* CH₃C(C)CHC(CH₃)CH₂O(a) → CH₃C(C)CHC(CH₃)CHO(a) + H(a) on the Ru(0001) facet: r2SCAN+rVV10//rev-vdW-DF2 (remark: the same calculation in rev-vdW-DF2 missed its lab check) activation barrier from the adsorbed reactant 0.66 eV